Calculated properties

Ni₂TiZrSi₂ in R3m / r2SCAN meta-GGA / formation energy: -0.83 eV atom⁻¹
MnZrO₄ in P2₁/c / WC / max. atomic spin moment ms: 2.645 Bohr magnetons
C5H3Cl2HgI2P in C2/c / HSE06+D3(BJ) / calculated Eg (direct): 3.146 eV
ordered Si₀.₇₅Ge₀.₂₅S₂ in I4̄2m / DFT-LDA (remark: doubtful: it includes the strain energy of another functional's geometry) / formation energy: -0.62 eV atom⁻¹